DFT results

compound & space group & system & method & remark & result \\
\hline
A15 V$_3$Au & - & - & PBEsol+SOC & - & N(E) within ~0.4 eV of E$_F$ 1.432 states/eV per atom \\
Cd$_2$Hg$_2$ZnSe$_5$ & R3m, #160 & +1.2% (10$\bar{1}$0) biaxial strain & r²SCAN & without LO-TO splitting & highest Γ-point phonon frequency 214 cm-1 \\
NaSrTeI & R3m & - & PET-OMAD-S (machine-learned potential) & - & bulk modulus B$_0$ 17 GPa \\
SrCaNI & R$\bar{3}$m, #166 & - & SCAN+rVV10 & - & cell volume per atom 25 Å³/atom \\
ScCo2Si2 & I4/mmm & - & GGA-PBEsol & - & N(E) within ~0.2 eV of E$_F$ 0.503 states/eV per atom; orientationally averaged unscreened plasma frequency 3.982 eV; ħω_p,ab 3.409 eV; bare c-axis plasma frequency ω$_p$,c 4.933 eV; orientationally averaged ρλ figure of merit 13.77 10⁻¹⁶ Ω m²; in-plane ρλ product 16.76 10⁻¹⁶ Ω m² \\
Y$_4$HfZrN$_6$ & C2/m, #12 & -1.2% (001) biaxial strain & GGA-PBEsol & - & cell volume per atom 13 Å³/atom \\
ScGa$_3$Al$_2$ & P$\bar{3}$m1, #164 & - & MACE-MPA-0 (machine-learned potential) & doubtful: it relaxed to a cell whose proportions differ from the given one's by over 8% & softest optical mode frequency at q = 0 (negative if unstable) 72.65 cm-1 \\
MgIrP & P-6m2 & - & r²SCAN & - & mass per unit volume 8.187 g cm⁻³; mean nearest-neighbour (NN) spacing 2.482 Å; cell length a 3.891 Å; c-axis lattice parameter 3.828 Å; ⟨d⟩ from the Ir site to its 3 NNs 2.247 Å \\